* Ti2TaO6 [P4_2nm]: r2SCAN+U effective mass (holes) 5.7 mₑ, hole DOS mass mdh 12 mₑ, effective density of states for holes at room temperature 1.1e+21 cm^-3